Computed values

1. Mn2Fe10Pt2CoNi (Imm2): r2SCAN net spin moment 2.4 μB per atom
2. orthorhombic CdZnLi2Rb2Se4 (C222): HSE06 hole conductivity effective mass (directional harmonic mean) 0.668 m0, formation energy referenced to the I-4m2 phases of RbLiZnSe2 and RbLiCdSe2 -2.944 meV/atom
3. trigonal Al3Pt2 (P-3m1), vanadium-for-Al substitution (11-fold site), 1 in 27: HSE06 near-Fermi-level density of states (DOS, window half-width ≈ 0.4 eV) 0.176 states/eV per atom, spin polarization ratio near the Fermi energy 3.07 %, total magnetization of the cell 2.226 Bohr magnetons, maximum local spin moment 2.025 Bohr magnetons
4. Cu2SiTe3 (Imm2), (100) surface, 4.2 Å film: PBEsol E_vac − E_VBM 4.6 eV
5. trigonal SnHfS2Te2 (P-3m1), neutral Sn antisite on the Hf site, 24-atom cell: LDA near-Fermi-level density of states (DOS, window half-width ≈ 0.4 eV) 0.271 states/eV per atom
6. orthorhombic Rh5V3 (Amm2): HSE06 (remark: doubtful: a missing or small moment may come from starting with too little spin, or none) near-Fermi-level density of states (DOS, window half-width ≈ 0.4 eV) 0.698 states/eV per atom
7. cubic CoRbKF6 (F-43m): WC (remark: doubtful: it includes the strain energy of another functional's geometry) E_form -2.2 eV per atom
8. tetragonal Mn6GeSi (P4/mmm): r2SCAN near-Fermi-level density of states (DOS, window half-width ≈ 0.4 eV) 0.779 states/eV per atom, spin polarization ratio near the Fermi energy -22.14 %, maximum local spin moment 3.204 Bohr magnetons